{"formula": "TiCl(OH)3(H2O)2⁻ (aq)", "case": "octahedral structure, 2S + 1 = 2", "xc": "ωB97M-V/SMD//B3LYP-D4 with 12 explicit outer waters", "Σq_IAO(outer H2O) [e]": -0.26}
{"formula": "MgSiO3 in the amorphous state", "case": "one N2 molecule, most favorable site in one cell, center to nearest glass atom 2.3 Å before insertion, shortest contact after insertion 2.39 Å for N–Mg", "xc": "r2SCAN on r2SCAN+rVV10 geometries", "remark": "not checked against measurements; a learned potential made the glass; bonds of the glass change", "solution energy E_sol (gas-phase reference, negative = bound) [eV]": 0.56}
{"formula": "H:Si(100)-2×1 with both atoms of every dimer singly terminated", "case": "reaction Si-H* + Zr(NEtMe)4 → Si-Zr(NEtMe)3* + HNEtMe (ligand exchange on a hydrogen-ended surface), lateral cell size 1.18 nm²", "xc": "HSE06-D3(BJ)//r2SCAN+rVV10", "remark": "not checked against measurements", "reactant adsorption energy (negative if bound) [eV]": -0.96, "net energy change from isolated reactants to isolated products [eV]": -0.56, "final-state energy with the by-product desorbed, referenced to the isolated reactants (best site found) [eV]": -0.66, "energy change on going from infinitely separated reactants to surface-bound products, before any desorb [eV]": -0.88, "energy required to desorb the gaseous product [eV]": 0.32}
{"formula": "rutile GeO2", "sg": "P42/mnm", "case": "Co on Ge's site, net spin 0 μB at charge -1 and 1 μB at charge -2, in a metastable form at charge -2", "xc": "HISS", "remark": "a lower electronic state was found; such values missed their lab check", "E_opt (vertical), electron photoionization to the conduction band from charge -2 [eV]": 2.22, "Eem^vert (h⁺ capture, initial q = -2) [eV]": 2.82}
{"formula": "uncovered (0001) face of cobalt", "case": "surface Co atom (bonded to 9 Co, and to N of the adsorbate; 0.3 Å above the adsorbate-free surface's top heavy atom) beside intact adsorbed NMe3, surface coverage 1.19 nm⁻²", "xc": "r2SCAN+rVV10", "shortest Co–Co bond [Å]": 2.49, "maximum Co–Co bond length [Å]": 2.57, "Co–N(ads) bond length [Å]": 2.19}
{"formula": "the reaction Rh(C2H4)2(Cp)* → Rh(C2H4)(Cp)* + C2H4* on Rh(211) precovered with 1.7 (Cp) per nm²", "case": "1.78 nm² cell", "xc": "harmonic transition-state theory on r2SCAN+rVV10//rev-vdW-DF2", "remark": "the same calculation in rev-vdW-DF2 missed its lab check on clean surfaces' barriers; the layer rearranges into a higher form than its reference, and a lower one may exist; an adsorbate's ring lies on the surface, and has nearly left its metal; an adsorbed state may be short-lived; the search may have missed a lower arrangement of the layer; the slab's lower magnetic state isn't used; may be too fast, as any rise to the separated fragments isn't counted", "log10 k_fwd (s⁻¹) at 200 °C": 12.6, "log10 k_fwd (s⁻¹) at 300 °C": 12.6, "log10 k_fwd (s⁻¹) at 400 °C": 12.6}
{"formula": "H2O2 adsorbed on Ir(111) precovered with 1.9 (MeCp) per nm²", "case": "1.61 nm² cell", "xc": "RPBE//rev-vdW-DF2", "remark": "the same calculation in rev-vdW-DF2 missed its lab check on clean surfaces; the clean surface's cell may differ in width", "E_ads − E_ads(clean surface), positive if weaker [eV]": 0.09}
{"formula": "aluminum nitride (AlN)", "case": "Hf substituting for Al complexed with the H interstitial (Hf_Al–H_i), q = -1, S = 1/2, approximately C1 symmetry", "xc": "DD-PBE0 on HSE06 geometries", "sum of Al atomic spin populations [electrons]": 0.37, "sum of H atomic spin populations [electrons]": 0.00, "sum of Hf atomic spin populations [electrons]": 0.31, "sum of N atomic spin populations [electrons]": 0.32}